Computed values

Na2InPuBr6 (space group R3) by r2SCAN+U → site moments (Pu) 4.82 μB
CaFeRuGe2 (space group I-4m2, no. 119) by r²SCAN → site moments (Fe) 2.61 μB, site moments (Ru) 0.13 μB, site moments (Ge) -0.05 μB
Ni2P5O15 (space group P2/c, no. 13) by r2SCAN+U → site moments (Ni) 1.86 μB
Eu2AmTaO6 (space group P2_1/c, no. 14) by r²SCAN → site moments (Eu) 6.57 μB, site moments (Am) 5.64 μB, site moments (Ta) 0.04 μB
Tl2PuO2F4 (space group C2/m) by r²SCAN → site moments (Pu) 1.66 μB, site moments (O) -0.10 μB
SrCa2CuF8 (space group P-1) by r²SCAN → site moments (Cu) 0.76 μB
IrOF2 (space group Pca2_1, no. 29) by r2SCAN+rVV10 → site moments (Ir) 0.35 μB, site moments (O) 0.20 μB
CrNi9Cu2 (space group P4/mmm, no. 123) by r²SCAN → site moments (Cr) 2.23 μB, site moments (Cu) 0.04 μB